DFT results

GaAl3P2Sb2 in Amm2, -3% axial strain in the [001] direction
functional: optB88-vdW
reciprocal of the direction-averaged inverse hole effective mass: 0.205 m_0

Mg2HgZnSe3S in Cm, at a pressure of 3 GPa
functional: DFT (PBEsol)
reciprocal of the direction-averaged inverse hole effective mass: 0.320 m_0

zinc silicate-V, (100) biaxial strain, ε = -1.2%
functional: DFT (PBEsol)
reciprocal of the direction-averaged inverse hole effective mass: 1.181 m_0
E_strained − E_unstrained: 2.926 meV/atom
⟨σ∥⟩ (tension positive): -3.658 GPa

In2SeS in Cm
functional: DFT-LDA
reciprocal of the direction-averaged inverse hole effective mass: 0.252 m_0